Calculated properties

crystal, case, functional, remark, coverage-induced change in adsorption energy from the clean surface (positive if weaker) [eV]
NH₂ adsorbed on the Rh(111) surface with 1.3 preadsorbed Cp ligands per nm², slab area 1.57 × 10⁻¹⁴ cm² per cell, RPBE//rev-vdW-DF2, the same calculation in rev-vdW-DF2 missed its lab check on clean surfaces; the clean surface's cell may differ in width, 0.12
Al(CH3)3 adsorbed on Al/Ni-terminated NiAl(110) precovered with 3.2 CH2CHCH2 per nm², 0.94 nm² cell, r2SCAN+rVV10//rev-vdW-DF2, the same calculation in rev-vdW-DF2 missed its lab check on clean surfaces; it binds differently on the clean surface, 0.26
O/Ru(0001) (EtCp precoverage 1.9 nm⁻²), slab area 1.59 × 10⁻¹⁴ cm² per cell, optB88-vdW//rev-vdW-DF2, the same calculation in rev-vdW-DF2 missed its lab check on clean surfaces; the clean surface's cell may differ in width, 0.07
MoCl₄(ads) on Zn-precovered Mo(110) with an Zn areal density of 14.3 × 10^14 cm⁻², slab area 1.12 × 10⁻¹⁴ cm² per cell, RPBE//rev-vdW-DF2, the same calculation in rev-vdW-DF2 missed its lab check on clean surfaces; an adsorbed state may be short-lived; it may split as it lands, 3.01
SiH2I2 adsorbed on Si-terminated CoSi2(111) precovered with 4.0 (Cp) per nm², 1.49 nm² cell, optB88-vdW//rev-vdW-DF2, the same calculation in rev-vdW-DF2 missed its lab check on clean surfaces; the clean surface's cell may differ in width, -0.10
Ir(CH₂CHCH₂)₂ on the (111) surface of iridium precovered with 3.7 CH₃C species per nm², slab area 1.61 × 10⁻¹⁴ cm² per cell, rev-vdW-DF2, this method missed its lab check on clean surfaces; the clean surface's cell may differ in width, 0.76
CO(ads) on Si-terminated t-MoSi₂(112) with preadsorbed Si (15.7 nm⁻²), slab area 1.65 × 10⁻¹⁴ cm² per cell, r2SCAN+rVV10//rev-vdW-DF2, the same calculation in rev-vdW-DF2 missed its lab check on clean surfaces; the surface itself rearranges; the layer rearranges into a lower form than its reference; the search may have missed a lower arrangement of the layer; the layer is metastable; the clean surface's cell may differ in width, -0.29